Simulation summary

Bi(Ge) in As4GeSiZn2 (space group I-4) (1 out of 4) was studied in r²SCAN+rVV10 (remark: doubtful), where its net spin moment of the cell equals 0.111 μB and its largest spin moment on one atom equals 0.009 μB.

Fe(Ti) in BaO3Ti (space group Pmm2) (biaxial ε∥ = -3% on (100), doping level 1/8) was studied in PBEsol+U, where its net spin moment of the cell equals 4 μB and its largest spin moment on one atom equals 3.730 μB.

Within LDA, As(Se) (site 1 of 3) in Ga3InSSe3 (space group P3m1) (1 out of 12) (remark: doubtful: the moment doesn't fit the electron count, so bands are partly filled on this k-mesh) is found to have a net spin moment of the cell of 0.556 μB and a largest spin moment on one atom of 0.045 μB.

Within PBEsol, Mg(Ga) in Al2GaInN4 (space group P3m1) (1 out of 4) (remark: doubtful) is found to have a net spin moment of the cell of 0.191 μB and a largest spin moment on one atom of 0.074 μB.

Within r²SCAN, neutral Vac(N) (next to 3 Ga and 1 In) in Al2Ga2InN5 (space group Cm) (periodic cell with 30 atoms) (remark: doubtful: two programs disagree under PBEsol) is found to have a net spin moment of the cell of 0.938 μB.

Within SCAN, C substituting for N (4-fold site) in MgSiN2 (space group P3m1) (1 in 18) is found to have a net spin moment of the cell of 1 μB and a largest spin moment on one atom of 0.365 μB.

Within LDA, a neutral Ga vacancy in ZnGa2S2Se2 (space group Cmm2) (28-atom cell) is found to have a net spin moment of the cell of 1 μB and a largest spin moment on one atom of 0.106 μB.

Within r²SCAN, a neutral P vacancy (site 1 of 2) in In3P2As (space group P3m1) (24-atom cell) (remark: doubtful: the moment doesn't fit the electron count, so bands are partly filled on this k-mesh) is found to have a net spin moment of the cell of 0.775 μB and a largest spin moment on one atom of 0.068 μB.